compound; system; theory; remark; initial-state Ga 1s binding-energy shift (relative to its element's mean in the defect-free film) [eV]; initial-state Ga 1s binding-energy shift (relative to the same atom without the defect) [eV]
amorphous InGaZnO4 (cooled at 270 K/ps); "Ga atom (bonded to 4 O; 3.58 Å from the defect) at an O vacancy (charge 0; the missing O was bonded to 1 In, 1 Ga and 1 Zn; nearest metals Ga at 1.6 Å, In at 2.4 Å, Zn at 2.5 Å, Zn at 2.8 Å and In at 3.0 Å)"; r2SCAN; "not checked against measurements; a learned potential made the glass; it may ionize in a larger cell; with the core hole its sign may differ"; 0.17; 0.08